DFT results

r2SCAN predicts that TaPd7Pt4 intermetallic (P-1) has a maximum ρλ over the transport axes of 15.4 ×10⁻¹⁶ Ω m². r2SCAN gives BaNiRuP2 (barium nickel ruthenium phosphide) (I-4m2) a maximum ρλ over the transport axes of 28.8 ×10⁻¹⁶ Ω m² and a current spin polarization of 7 %. r2SCAN predicts that Sc3Ir2 intermetallic (P-3m1) has a maximum ρλ over the transport axes of 20.1 ×10⁻¹⁶ Ω m². r2SCAN predicts that Y4AlSe2S (P2/m) has a maximum ρλ over the transport axes of 29.0 ×10⁻¹⁶ Ω m².